compound; symmetry; case; functional; remark; result
[TiCl4(H2O)2]⁻(aq); -; octahedral, doublet; ωB97M-V/SMD//B3LYP-D4 with no outer waters; -; "lowest Wiberg bond order from Ti to Cl 0.55; highest Wiberg bond order from Ti to Cl 0.72; lowest Wiberg bond order from Ti to water 0.28; highest Wiberg bond order from Ti to water 0.30"
baddeleyite-type hafnium(IV) oxide; -; Cu_i-S_O, charge 0, spin 1/2, on the O site with 3 Hf at a mean 2.08 Å, about C1 symmetry, nucleus: O with 1 Cu at 1.98 Å and 3 Hf at 2.10 to 2.18 Å, 1.98 Å from the atom with the most spin; r²SCAN on HSE06 geometries; this charge is never the stable one; "quadrupole coupling eQVzz/h of ¹⁷O -1.94 MHz; net spin on the atom (in its Voronoi cell) 0.061 electrons"
intermediate in the aqueous cleavage of the Si-N bond of Si(NHSiH3)(OH)2-NHSiH3 (a cluster model of silicon nitride) by HF with HCl; -; "3 further explicit waters, etchant at 1 mol/L, its parts already together, associative path; at this point: adduct"; ωB97M-V/SMD//B3LYP-D4; -; "Si-N Wiberg bond order (bond to the leaving group) 0.41; intrinsic atomic orbital charge on the central Si 1.84 e; intrinsic atomic orbital charge on the leaving N -0.94 e; Si-F Wiberg bond order (new bond) 0.49"
clean Ge(100)-p(2×2) with buckled dimers; -; band of the Mo-Cl stretch of Cl bonded to Mo (one mode per cell) at the reacting site before the step MoO2Cl* → MoO2* + Cl* (earlier: MoO2Cl2 dissociates at its bond to Cl), 1.3 nm² cell; r²SCAN+rVV10; not checked against measurements; infrared intensity (per cell, field normal to the surface) 44 km/mol
the reaction SiHCl3* → SiCl3* + H* on Si-terminated Mo3Si(110) precovered with 16.3 O per nm²; -; 1.35 nm² cell; RPBE//rev-vdW-DF2; "the surface itself rearranges; counts from the reactant's rearranged layer; the top may be too high, as its layer is in a higher form than the reactant's; the search may have missed a lower arrangement of the layer; may include a further rebuilding of the surface; only an estimate, as no saddle converged"; energy of the transition state relative to the gas-phase reactant 1.69 eV
4H-carborundum; P63mc, No. 186; Be_C defect, 4H polytype, charge -1, spin 1/2, on the quasi-cubic site of C, about Cs symmetry, nucleus: Si with 3 C at 1.88 to 1.92 Å and 1 Be at 2.02 Å, 2.02 Å from the atom with the most spin, mean of 2 alike; r²SCAN on HSE06 geometries; the isotropic part lacks core polarization; "isotropic ²⁹Si hyperfine coupling a -157 MHz; axial ²⁹Si hyperfine coupling b (A∥ = a + 2b) -28.5 MHz"
Li and Ta co-doped wurtzite AlN (12.5% and 12.5% of cation sites, respectively); -; stress-free, one quasi-random Al36Li6Ta6N48 cell, uniform polarization reversal through the layered hexagonal structure; r²SCAN+rVV10; "this method missed its lab check; real films switch at far lower fields"; "intrinsic coercive field from the path's steepest slope (forward) 11.5 MV/cm; intrinsic coercive field from the path's steepest slope (backward) 19.4 MV/cm"
(101) surface of α-cristobalite SiO2 with 4.9 Q³ silanols/nm²; -; band of the skeletal bend at CH bonded to two C and Ru (2 modes per cell) at the reacting site after the step O-H* + RuCpEt(CO)2 → O-Ru(C5H5)(CO)2* + C2H6, 1.6 nm² cell; GGA-PBEsol; "not checked against measurements; the product may have lower forms"; infrared intensity (per cell, field normal to the surface) 14 km/mol